First-principles data

formula & symmetry & system & functional & remark & result \\
\hline
VMo$_{2}$ & I4/mmm, #139 & (001) surface plane, 9.2 Å thick & PBEsol & - & density of states within about 0.2 eV of the Fermi energy 1.638 states/eV per atom \\
Mo$_{2}$SeTe$_{3}$ & Pm, #6 & 2D slab, 2-layer stack & rVV10 & - & density of states within about 0.2 eV of the Fermi energy 0.296 states/eV per atom \\
Sr$_{2}$Ga$_{3}$ & Cmcm, #63 & (001) surface plane, 8.6 Å thick & r2SCAN+D3(BJ) & - & density of states within about 0.2 eV of the Fermi energy 0.669 states/eV per atom \\
titanium aluminide & R$\bar{3}$m, #166 & (10$\bar{1}$1) surface plane, 10.0 Å thick & PBEsol & - & density of states within about 0.2 eV of the Fermi energy 0.982 states/eV per atom \\
Ca$_{3}$Mg$_{2}$Zn$_{2}$ & - & (100)-oriented slab, slab thickness of about 11 Å, indexed in the ordered cell, Mg atoms nearest the surface replaced with In & PBEsol & - & density of states within about 0.2 eV of the Fermi energy 0.867 states/eV per atom \\
PtGaGe & F$\bar{4}$3m, #216 & - & PBEsol & - & density of states within about 0.2 eV of the Fermi energy 0.331 states/eV per atom; average electron speed at the Fermi level 9.197 10⁵ m/s; G$_{H}$ 25.26 GPa; modulus of elasticity (Hill average) 71.21 GPa; elastic stiffness coefficient c$_{11}$ 157.3 GPa; elastic stiffness coefficient c$_{12}$ 118.0 GPa \\
LaRhPdP2 & P4/nmm & (100) surface, 4.2 Å film & r2SCAN+SOC & - & density of states within about 0.2 eV of the Fermi energy 0.800 states/eV per atom \\
PdAuNiSn$_{2}$ & P3m1, #156 & (11$\bar{2}$0) surface plane, 8.7 Å thick & vdW-DF3-opt1 & doubtful & density of states within about 0.2 eV of the Fermi energy 0.519 states/eV per atom \\
YGa$_{3}$Al$_{2}$ & P$\bar{3}$m1, #164 & - & HSE06 & - & density of states within about 0.2 eV of the Fermi energy 0.173 states/eV per atom \\
Mn2FeGe & F-43m & - & PBEsol & doubtful & density of states within about 0.2 eV of the Fermi energy 0.393 states/eV per atom; average electron speed at the Fermi level 1.926 10⁵ m/s; spin polarisation in the vicinity of the Fermi level 71.79 %; G$_{H}$ 121.9 GPa; modulus of elasticity (Hill average) 309.7 GPa; elastic stiffness coefficient c$_{11}$ 327.5 GPa \\
IrPtGe$_{2}$ & P2$_{1}$/m, #11 & (010) surface plane, 5.5 Å thick & PBEsol & doubtful & density of states within about 0.2 eV of the Fermi energy 0.506 states/eV per atom \\
BaLaTe2 & R-3m & (11-20) surface, 7.0 Å film & r2SCAN & - & density of states within about 0.2 eV of the Fermi energy 0.507 states/eV per atom \\
Sr$_{8}$Ag & I4/mmm, #139 & (100) surface plane, 6.8 Å thick & PBEsol & - & density of states within about 0.2 eV of the Fermi energy 1.275 states/eV per atom \\
Ru$_{2}$Ir$_{2}$Co & R3m, #160 & - & SOGGA & - & density of states within about 0.2 eV of the Fermi energy 1.074 states/eV per atom; spin polarisation in the vicinity of the Fermi level -11.04 %; largest local magnetic moment (spin contribution) 1.407 μ_B \\
IrRhNi$_{2}$Al$_{4}$ & R$\bar{3}$m, #166 & (11$\bar{2}$0) surface plane, 8.3 Å thick & PBEsol & - & density of states within about 0.2 eV of the Fermi energy 0.413 states/eV per atom \\
VMoAs$_{4}$ & Cm, #8 & (010) surface plane, 4.9 Å thick & HSE12s & - & density of states within about 0.2 eV of the Fermi energy 0.433 states/eV per atom \\
V$_{5}$W$_{2}$Cr & I4/mmm, #139 & (100) surface plane, 4.2 Å thick & r2SCAN & doubtful & density of states within about 0.2 eV of the Fermi energy 1.548 states/eV per atom \\
SrScHfPt2 & - & (100) film, about 9 Å thick, with Ni for the outermost Pt & r2SCAN & - & density of states within about 0.2 eV of the Fermi energy 0.900 states/eV per atom; spin polarisation in the vicinity of the Fermi level 4.08 %; largest local magnetic moment (spin contribution) 0.286 μ_B \\
Y$_{2}$Pt$_{4}$InAl & P$\bar{3}$m1, #164 & - & HSE06 & - & density of states within about 0.2 eV of the Fermi energy 0.460 states/eV per atom \\
Hf$_{4}$InGaN$_{2}$ & P$\bar{6}$m2, #187 & (11$\bar{2}$0) surface plane, 4.8 Å thick & PBEsol & - & density of states within about 0.2 eV of the Fermi energy 0.534 states/eV per atom \\
Ni$_{3}$Fe & P6$_{3}$/mmc, #194 & - & HSE06 & doubtful: the run may have ended in a false, metastable or unconverged electronic or spin state & density of states within about 0.2 eV of the Fermi energy 0.298 states/eV per atom; spin polarisation in the vicinity of the Fermi level -31.53 % \\
MnFe$_{3}$PtPd & Pmm2, #25 & (110) surface plane, 8.5 Å thick & r2SCAN+rVV10 & - & density of states within about 0.2 eV of the Fermi energy 0.564 states/eV per atom; spin polarisation in the vicinity of the Fermi level -48.52 %; largest local magnetic moment (spin contribution) 4.105 μ_B \\
TiWNi$_{2}$Si$_{2}$ & P2$_{1}$/m, #11 & (010) surface plane, 7.2 Å thick & r2SCAN & - & density of states within about 0.2 eV of the Fermi energy 0.798 states/eV per atom \\
Zr2Ti3Si4 & P21/c & (010) surface, 10.2 Å film & r2SCAN+SOC & - & density of states within about 0.2 eV of the Fermi energy 0.711 states/eV per atom \\